* A15 Cr3Pt (No. 223), neutral platinum-site vacancy, supercell size: 32 atoms: AM05 electronic DOS in a window of about ±0.4 eV centered on the Fermi energy 1.261 states/eV per atom, maximum atom-resolved spin moment 0.006 μB
* Cd3SeTe2 (No. 5), neutral interstitial copper atom, supercell size: 24 atoms: DFT-PBEsol electronic DOS in a window of about ±0.4 eV centered on the Fermi energy 0.153 states/eV per atom
* TiCoSi (Pnma): DFT-PBE electronic DOS in a window of about ±0.4 eV centered on the Fermi energy 0.794 states/eV per atom
* MnGa4 (No. 166), tin-on-gallium substitution, substitution level 1/24: DFT-PBEsol electronic DOS in a window of about ±0.4 eV centered on the Fermi energy 0.391 states/eV per atom, net spin magnetization integrated over the cell 0.000 μB, maximum atom-resolved spin moment 1.177 μB